{"compound": "rhombohedral GeSiC2", "space_group": "R3m, no. 160", "method": "PBEsol", "VRH shear modulus G [GPa]": 148.4, "polycrystalline Young's modulus (Hill) [GPa]": 350.2, "C11 [GPa]": 426.9, "C12 [GPa]": 76.08, "C13 [GPa]": 42.40}